Simulation summary

crystal; space group; case; functional; remark; result
HfPtSe3Te; P3m1; -; LDA; -; formation enthalpy -0.84 eV per atom
Al4 As1 B2 P5; P3m1, No. 156; -; PBEsol; -; "C13 52.70 GPa; C33 230.6 GPa; C44 46.08 GPa; ν_VRH 0.263; H_V (empirical estimate) 8.077 GPa; isotropic aggregate V_P 7.718 km/s"
zirconium monotelluride; P4/nmm, No. 129; biaxially strained by -1.2% in the (001) plane; optB88-vdW; -; softest optical mode frequency at q = 0 (negative if unstable) 68.20 cm^-1
Au1 Cu1 La2; R3̄m, No. 166; lattice fixed to that of La₂PtAu; WC; -; theoretical electronic band gap 0.00 eV
W2RuPt; Cmmm; -; HISS; -; theoretical electronic band gap 0.00 eV
Ba1 Ge2 Ni1 Sn1; I4mm, No. 107; -; HSE06; -; formation enthalpy -0.43 eV per atom
Cd4 Se2 Sn1 Te3; R3m, No. 160; lattice fixed to that of Pb₄SnSe₂Te₃; PBEsol; without LO-TO splitting; maximum zone-center phonon frequency (no LO-TO splitting) 147 cm^-1
C1 Ta2 Zr1; C2/m, No. 12; -; PET-MAD-S 1.6 (machine-learned potential); -; volume 16.3 Å³/atom
As2 B1 Rb3; C2/c, No. 15; shear strain of +3.6% between the [001] and [010] directions; LDA; -; theoretical electronic band gap 1.36 eV
Sb1 Y2; P4/nmm, No. 129; -; SevenNet-l3i5 (machine-learned potential); -; softest optical mode frequency at q = 0 (negative if unstable) 55.84 cm^-1
Al1 Ga4 P4 Sb1; Imm2, No. 44; biaxially strained by -3% in the (001) plane; HSE06; -; "distance from phosphorus to the furthest atom in its first coordination sphere 2.370 angstrom; relative change in the (001) interplanar spacing 2.587 %"
La1 Ni1 Sn1; P6₃/mmc, No. 194; -; PBEsol; -; bulk elastic modulus 75 GPa
Ga1 Ge5; P3̄m1, No. 164; -; PBEsol; -; volume 18.5 Å³/atom
Sr6ZrO8; Fm-3m; -; rigid-ion Morse (force field); without LO-TO splitting; maximum zone-center phonon frequency (no LO-TO splitting) 682 cm^-1
Hg2 Mn2 S1 Te3; R3m, No. 160; -; r2SCAN; -; magnetic moment per atom 1.24 μ_B/atom
Ag1 Au1 Mg1 Y1; F4̄3m, No. 216; -; WC; without LO-TO splitting; maximum zone-center phonon frequency (no LO-TO splitting) 244 cm^-1